Simulation summary

PBE0 predicts that CdPbS2 in P-4m2 has a calculated smallest direct gap of 2.565 eV.

GW (G₀W₀@PBE) gives rock-salt lead(II) sulfide a calculated smallest direct gap of 0.588 eV. In the lab, it shows a smallest direct gap of 0.41 eV (rocksalt, 300 K, direct).